Within optPBE-vdW, intermetallic Co₂Pd [No. 189] is found to have a net magnetic moment of 1.26 μB per atom.
Within SevenNet-l3i5 (machine-learned potential), intermetallic Ti₄Pt₅Zn [No. 123] is found to have a formation energy of -0.84 eV per atom.